DD-RSH-CAM gives Be on Al's site in InAl7N8 (Cm) (an ordered alloy, on the 4b site with 4 N neighbours at a mean 1.89 Å) a distance from the Be atom to its nearest neighbour, N (charge +1) of 1.73 Å, a displacement of the Be atom from the lattice site (charge +1) of 0.33 Å, a distance from the Be atom to its nearest neighbour, N (charge 0) of 1.67 Å, a displacement of the Be atom from the lattice site (charge 0) of 0.48 Å, a distance from the Be atom to its nearest neighbour, N (charge -1) of 1.77 Å and a displacement of the Be atom from the lattice site (charge -1) of 0.04 Å.
HSE06 on r2SCAN+rVV10 geometries gives wz-GaN with Zr and compensating vacancies on 6.25% and 2.08% of the cation lattice sites, respectively (cell relaxed to zero stress, single Ga$_{44}$Zr$_{3}$N$_{48}$ SQS, all units switched together via the layered hexagonal phase) a theoretical band gap (at the transition state) of 2.63 eV.
rev-vdW-DF2 predicts that the elementary step MoOCl$_{4}$* → MoOCl$_{3}$* + Cl* on CH$_{3}$-covered Mo(110) with 7.1 preadsorbed CH$_{3}$ per nm² (A = 1.12 nm²) (remark: the barrier may be too high, as the path starts above the reactants' lowest state; the layer rearranges into a higher form than its reference, and a lower one may exist) has a Mo-Cl distance in the transition state (breaking bond) of 2.87 Å, a magnitude of the transition state's imaginary frequency (rigid slab) of 73 cm-1, a net Bader charge on the adsorbate in the transition state of -2.23 e and a zero-point correction to the forward barrier of -0.01 eV.
RPBE//rev-vdW-DF2 predicts that the elementary step RuH(PF$_{3}$)$_{3}$* + * → Ru(PF$_{3}$)$_{3}$* + H* on Ru(0001) has an activation barrier from the adsorbed reactant of 0.19 eV.
PBEsol ΔSCF on r2SCAN geometries gives a Hf atom (bonded to 6 O at 2.04 to 2.42 Å; 2.7 Å into the orthorhombic Hf0.5Zr0.5O2 from the electrode's outer plane that the polarization points away from) in a stack of orthorhombic Hf0.5Zr0.5O2 between TiN(111) electrodes (remark: atoms' shifts narrowly missed their lab check; one small model of the interface; the stack's own moments are left out; a final state screened by an electron from the metal, up to 1 eV under the poorly screened one; the oxide's binding energies are probably too high) a difference of the Hf 4f binding energy from that of gaseous HfF4 (the solid's counted from the Fermi level, and the gas's from the vacuum level) of -8.61 eV.
DFT-PBEsol predicts that HfO$_{2}$ (polar orthorhombic, No. 29) doped with Al on 12.5% of cation sites and F on 6.25% of anion sites (mechanically free, single Hf$_{28}$Al$_{4}$O$_{60}$F$_{4}$ SQS, monodomain, long axis as 1, polarization as 3, sign of P taken from the fluorite reference) (remark: not checked against measurements; a more distorted form of the stress-free polar phase is lower) has a piezoelectric constant d33,f of a clamped film (along c) of -4.13 pm/V.
HSE06-D3(BJ)//r2SCAN+rVV10 gives the reaction O-H* + SiMe3(NC4H8) → O-SiMe3* + pyrrolidine (first ligand exchange) on OH-terminated α-cristobalite SiO$_{2}$(101), 4.9 single SiOH/nm² (surface supercell of 1.63 nm²) (remark: not checked against measurements; includes a rearrangement after desorption; the by-product is still bonded) a desorption energy of the gaseous product of -0.32 eV.
RPBE predicts that C trapped at a vacancy in Fe (Im-3m) (ferromagnetic) (remark: not checked against measurements) has a log10 of the vacancies per host atom needed to trap half of the C (100 °C) of -6.9, a log10 of the vacancies per host atom needed to trap half of the C (400 °C) of -4.1 and a log10 of the vacancies per host atom needed to trap half of the C (800 °C) of -2.8.
rev-vdW-DF2 gives the band of the symmetric Si-H stretch of SiH2 bonded to Cl and Si (one mode per cell) at the reacting site after the step SiH2Cl2(g) → SiH2Cl* + Cl* (at two bonded surface atoms (bare Si and bare Si)) on otherwise H-passivated (110) surface of Si (simulation cell of 1.3 nm²) (remark: the product may have lower forms) a harmonic wavenumber of 2148 cm-1.
r2SCAN+rVV10 gives a surface N atom (bonded to H and Si, and to Si of the adsorbate; donating an H bond to N; level with the adsorbate-free surface's top heavy atom) beside the adsorbed product of the step N-SiH2(NEt2)* + H → N-SiH2(NEtCHMe)* + H2 (earlier: SiH2(NEt2)2 binds at N-H and loses NEt2 as HNEt2) on (0001) surface of β-Si$_{3}$N$_{4}$ with NH$_{2}$ and NH coverages of 6.0 and 6.0 nm⁻² (adsorbate coverage of 0.67 per nm²) (remark: the product may have lower forms) a bond length N-H of 1.02 Å, a bond length N-Si of 1.73 Å, a bond length N-Si (to the adsorbate) of 1.70 Å and a hydrogen-bond length from H to its acceptor (donated to N) of 2.02 Å.
DFT-PBEsol gives orthorhombic Pca2_1 Hf$_{0.5}$Zr$_{0.5}$O$_{2}$:Sc (6.25% of cation sites) with compensating vacancies on 1.56% and additional uncompensated vacancies on 1.56% of the O sites (σ = 0, single SQS configuration, Hf$_{15}$Zr$_{15}$Sc$_{2}$O$_{62}$) (remark: not checked against measurements) a theoretical band gap (counting any defect levels) of 1.26 eV.
HSE06 ΔSCF on r2SCAN+rVV10 geometries gives an I atom (bonded to Hf; accepting 2 H bonds from O; one of 4 alike) of intact adsorbed HfI4 on hydroxylated α-Al2O3(0001), with 15.3 bridging OH per nm² (coverage 0.73 per nm²) (remark: not checked against measurements) a core-level I 3d5/2 binding-energy shift (relative to I bonded to Hf in gaseous HfI4) of -3.50 eV.
transition-state theory on r2SCAN on r2SCAN+rVV10 geometries gives one H2O molecule in amorphous Si$_{44}$O$_{66}$ (SiOₓ, x = 1.5) (remark: not checked against measurements; the glass is a bond-switching model; uncertain by an order of magnitude or more; a real film may be far more permeable) a log10 of the permeability in mol/(m s Pa) (dilute gas, 200 °C, median over 5 cells) of -21.4, a log10 of the permeability in mol/(m s Pa) (dilute gas, 400 °C, median over 5 cells) of -19.8 and a log10 of the permeability in mol/(m s Pa) (dilute gas, 900 °C, median over 5 cells) of -18.0.
RPBE + transition-state theory with r2SCAN vibrations predicts that zirconium trialuminide (No. 221) (off-stoichiometric, +0.2 at.% Al) (remark: the same calculation in r2SCAN missed its lab check on diffusion in compounds; a lower path may exist) has a Arrhenius activation energy at 300 °C of the net-transport (not tracer) diffusivity of Al of 1.61 eV, a log10 of the net-transport (not tracer) diffusivity of Al in cm²/s at 100 °C of -23.2, a log10 of the net-transport (not tracer) diffusivity of Al in cm²/s at 300 °C of -15.6 and a log10 of the net-transport (not tracer) diffusivity of Al in cm²/s at 400 °C of -13.5.
optB88-vdW//rev-vdW-DF2 predicts that the reaction WHCl5* → WCl5* + H* on W(110) (remark: the same calculation in rev-vdW-DF2 missed its lab check; a pose with a barely broken bond is lower; the saddle is mainly another motion than the bond's breaking) has an activation barrier from the adsorbed reactant of 0.01 eV.
LAK on r2SCAN geometries predicts that SnO2 (P42/mnm) with Br on 2.08% of the O sites (1.1×10²¹ cm⁻³) (periodic array of neutral dopants, at the undoped r2SCAN lattice, site symmetry m, no spin-orbit coupling) (remark: not checked against measurements; another form is close in energy, and other methods may prefer it) has a Fermi level above the conduction band edge of 1.247 eV.